Computed values

AgAlSTe [Cc]
functional: r²SCAN
Debye temperature (elastic): 227.1 K

WIr2Rh [Amm2]
functional: r2SCAN+SOC
D(E) averaged from about 0.4 eV below to about 0.4 eV above E_F: 0.603 states/eV per atom

intermetallic Ca3Zn [Pnma], (010) surface plane, 9.9 Å thick film
functional: r2SCAN+rVV10
D(E) averaged from about 0.2 eV below to about 0.2 eV above E_F: 1.024 states/eV per atom

barium titanium manganese oxide (Ba3Ti2MnO9) [P-3m1], neutral Mn_{Ti}, 45-site supercell
functional: r2SCAN+rVV10
net μ_spin per cell: 12 Bohr magnetons
largest atomic spin magnetic moment: 2.555 Bohr magnetons

intermetallic Ga8Sn [I4/mmm], (101) surface plane, 8.0 Å thick film
functional: GGA-PBEsol
calculated band-gap energy: 0.00 eV

yttrium nickel arsenide (Y5Ni2As) [Fmmm], neutral Va_{As}, 32-site supercell
functional: r²SCAN
mean outward relaxation of the nearest neighbours around the defect: 0.055 Å
maximum host-atom displacement: 0.127 Å

magnesium silver chloride (MgAgCl3) [R-3], (11-20) surface plane, 13.0 Å thick film
functional: r²SCAN
electron affinity: 3.81 eV

calcium silver selenide (CaAg2Se2) [P-3m1]
functional: PET-OMat-S (machine-learned potential)
formation enthalpy: -0.85 eV atom⁻¹

intermetallic MnPt2Zn8 [Immm], (001) surface plane, 10.5 Å thick film
functional: r2SCAN+rVV10
remark: not the ground state
D(E) averaged from about 0.2 eV below to about 0.2 eV above E_F: 0.378 states/eV per atom
largest atomic spin magnetic moment: 3.778 Bohr magnetons

titanium tin platinum selenide (TiSn2Pt2Se10), ultrathin sheet
functional: TM
electron affinity: 5.33 eV

AgTeF6 [Fm-3m], (110) surface, 9.1 Å film
functional: GGA-PBEsol
surface energy: 0.19 J m⁻²

intermetallic ScHf2NbCo8 [R3m]
functional: r²SCAN
length of lattice vector a: 4.778 Å
c-axis lattice parameter: 23.44 Å